DFT results

A surface Si atom (bonded to 3 O, and to C of the adsorbate; 1.4 Å below the adsorbate-free surface's top heavy atom) beside reacted InMe3 (split into C2H6In (on O) and CH3 (on Si)) on dried a-SiO₂ slab with a free OH coverage of 1.4 nm⁻² and strained Si exposed at the surface (adsorbate coverage of 0.69 per nm²) was studied in r²SCAN+rVV10 (remark: one small patch, and a learned potential made the glass; the surface is metastable, as it has a lower form; other products may be lower), where its shortest bond length Si-O equals 1.62 Å, its longest bond length Si-O equals 1.64 Å and its bond length Si-C (to the adsorbate) equals 1.84 Å.